Computed values

VKAs [P4/nmm]; LDA; electronic density of states near the Fermi level (within about 0.2 eV) 0.854 states/eV per atom
HfSSe [P3m1]; rev-vdW-DF2; formation energy from the elements -1.54 eV/atom
Ti₃HfO₈ [Immm], +0.75% biaxial strain parallel to (001); GGA-PBEsol; computed smallest valence-to-conduction band gap at the same k-point 2.090 eV
ferroelectric orthorhombic hafnia, +2.4% biaxial strain parallel to (010), zero out-of-plane strain; GGA-PBEsol; mh* (harmonic average over directions) 2.092 mₑ; strain energy Es 18.10 meV atom⁻¹; average in-plane normal stress (+ tensile, − compressive) 10.50 GPa
HfVTi2O8 [P422]; GGA-PBE (remark: doubtful: it includes the strain energy of another functional's geometry); formation energy from the elements -3.00 eV/atom
Be₂HgCdS₄ [P3m1], uniaxial [0001] strain of -0.75%; PET-OMat-S (machine-learned potential); V/N 20.1 Å3/atom
Zr3NbO8 [Pmmm]; GGA-PBEsol; formation energy from the elements -3.24 eV/atom
Ta₂Li₂O₃Te₃ [R3]; GGA-PBEsol; formation energy from the elements -1.25 eV/atom
ReSSe [R3m]; rev-vdW-DF2; V/N 18.6 Å3/atom
TiSnS4, sheet, +4.8% biaxial strain in its plane; GGA-PBE; computed energy gap 0.20 eV
Mg4SSeTe2 [P3m1]; MACE-MPA-0 (machine-learned potential); lowest zone-centre optic mode frequency (negative when imaginary) 31.99 cm^-1
Cs2AuInBr6 [Pmn21]; MACE-MPA-0 (machine-learned potential); formation energy from the elements -1.20 eV/atom